According to HSE06 with spin–orbit coupling, rhombohedral NaCu$_3$Te$_2$ (sodium copper telluride) (space group R-3m) has a n$_i$ at 600 K of 5.1e+15 cm^-3 and a n$_i$ at 900 K of 1.7e+17 cm^-3.